First-principles data

tetragonal K4GaI5 (space group No. 79) by DFT-PBEsol (remark: without LO-TO splitting) -> top optical phonon 116 cm-1
δ-Pd2Al3, -1% biaxial strain in the (11-20) plane by PET-OMat-S (machine-learned potential) (remark: without LO-TO splitting) -> top optical phonon 341 cm-1